DFT results

We ran RPBE//r2SCAN+rVV10 on the reaction In(CH3)3(g) + H* → In(CH3)2* + CH4(g) (exchange with a surface group; the molecule's C atom bonds to the surface group's H atom, and the rest of the molecule stays on the surface) at a surface In atom on hydrogen-terminated InN(0001) surface (H adatoms at 0.75 per surface atom, 1.30 nm² cell) (remark: not checked against measurements; a carrier lies partly on the slab's underside; other bonds change too; the product isn't quite the equation's) and found that its product-complex energy relative to the separated reactants (products adsorbed, not yet desorbed) is -0.75 eV.
We ran PBEsol on r2SCAN geometries on an extra W atom in organosilicate glass (SiCOH) with one methyl group to each Si (Fermi level at mid-gap) (remark: not checked against measurements; the glass is a bond-switching model; no lower charge was tried) and found that its thermodynamically stable charge state is 0.00 e.
We ran PBEsol on r2SCAN geometries on vacancy-mediated migration of Au in IrO2 (P42/mnm, No. 136) (occupying the Ir lattice site, associated with a missing Ir atom) (remark: not checked against measurements; a structure wasn't relaxed in its final electronic state; activation energies built on it missed their lab check) and found that its migration energy in the (001) plane is 4.39 eV, its upper bound on the 3D migration barrier is 4.65 eV and its E_saddle,max (solute hops) − E_min (solute–vacancy pair) is 3.59 eV.
We ran rev-vdW-DF2 with HSE06 band edges on Ti on Sn's site in Zn2SnO4 (P4122) (with the pure elements as reservoirs) (remark: not checked against measurements) and found that its energy of defect formation with the Fermi level at the gap centre is -4.18 eV and its thermodynamically stable charge state at E_F = E_VBM + E_g/2 is 0.00 e.
When an In atom (bonded to 5 O; to 6 O without the defect; 2.48 Å from the defect) at an O vacancy (charge +2; the missing O was bonded to 3 In; nearest metals In at 2.4 Å, In at 2.5 Å, Zn at 2.8 Å, In at 3.2 Å and In at 3.4 Å) in amorphous InZnO_x (In/Zn = 2/1) is calculated with LAK on r2SCAN geometries (remark: such values missed their lab check, which had only other elements; a learned potential made the glass), the C_Q (e²qQ/h) of ¹¹⁵In is -175 MHz.
We ran r2SCAN on interstitial lithium at the basal 90° Shockley partial with an carbon core in SiC (P63mc, No. 186) (4H polytype, Burgers vector 1/3⟨1-100⟩, line along ⟨11-20⟩, glide plane (0001), core structure: glide set, with the double-period reconstruction, one defect per 12.3 Å of line) and found that its nearest-neighbor distance of Li at the dislocation core, charge state +1 is 1.90 Å, its Löwdin charge on Li at the dislocation core in charge state +1 is 0.78 e, its distance of the lowest-energy site from the dislocation core centre, charge state +1 is 2.4 Å and its excess Voronoi volume, in the undecorated dislocation core, of the lowest-energy site for defect charge +1 is 4.3 %.
When the reaction 1/2 F2(g) → F(surface) on initially unpassivated niobium (110) surface with fluorine adsorbed to an areal density of 1.1 atoms/nm² (0.92 nm² surface cell) is calculated with rev-vdW-DF2//r2SCAN+rVV10 (remark: r2SCAN+rVV10 missed its lab check), the average reaction energy from zero to this coverage is -4.70 eV.
We ran HSE06 on r2SCAN geometries on an O atom (bonded to 3 In and 1 Ga; 2.73 Å from the defect) (the higher in coupling of 2 such) at an O vacancy (charge +2; the missing O was bonded to 4 In; nearest metals In at 2.2 Å, In at 2.6 Å, In at 2.7 Å, In at 3.1 Å and In at 3.6 Å) in amorphous mixed oxide of indium, gallium and zinc in the atomic proportions 3:1:1 (remark: such values missed their lab check; a learned potential made the glass) and found that its ¹⁷O NMR quadrupolar coupling parameter C_Q is -2.88 MHz.